Ag2CdSiS4 in Pmn2_1, #31, point defect Cu(Cd), 1 in 4 by DFT-LDA (remark: doubtful) => net spin moment of the cell 0.000 μB, largest spin moment on one atom 0.000 μB
TiTaPt2Cu4 in Pmm2 by DFT (PBEsol) => density of states within about 0.4 eV of the Fermi level 0.643 states/eV per atom
Zr2PdAl in P4/mmm, #123 by DFT (PBEsol) => density of states within about 0.2 eV of the Fermi level 0.674 states/eV per atom, shear modulus (Hill average) 56.45 GPa, Young's modulus (Hill average) 147.4 GPa, elastic constant C11 174.2 GPa, elastic constant C12 85.51 GPa, elastic constant C13 106.9 GPa
Co7Ni5 in Pmm2, #25, point defect Vac(Ni)^{0} (next to 5 Co and 7 Ni), 36-atom cell by DFT (PBEsol) => density of states within about 0.4 eV of the Fermi level 1.161 states/eV per atom, spin polarisation near the Fermi level -62.60 %, net spin moment of the cell 43.71 μB, largest spin moment on one atom 1.762 μB
BaMgGa in P4/nmm, Si substituting for Ga, 1 in 8 by PET-MAD-S 1.6 (machine-learned potential) => substitution energy -0.21 eV
Ca2Cr2O5 in Cm by vdW-DF2 (remark: not the ground state) => largest spin moment on one atom 2.695 μB
imiterite (Ag2HgS2), (010) facet, 3.9 Å film by HSE12s => electron affinity 3.65 eV
Hg2ZnS3 in Cmc2_1, #36, (010) facet, 7.0 Å film by WC => ionization potential 5.69 eV
GeSi3 in P3m1, #156, point defect B(Si) (site 3 of 6), 1 in 24 by DFT (r2SCAN) => lattice constant a 3.826 Å, lattice constant c 12.69 Å, mean distance from the doped site to its 4 nearest neighbours 2.106 Å, change in volume per atom -2.821 %
Pd4CuIn in C2/m, #12, (110) facet, 10.4 Å film by r2SCAN+rVV10 => density of states within about 0.2 eV of the Fermi level 0.444 states/eV per atom
ZnCdMnNbO6 in P1, #1 by DFT (r2SCAN) => longitudinal speed of sound in a polycrystal 6.212 km/s, transverse speed of sound in a polycrystal 3.301 km/s, elastic Debye temperature 489.3 K
NiBiSe in P2_13, #198, (001) facet, 12.3 Å film by DFT (PBEsol) => work function 4.37 eV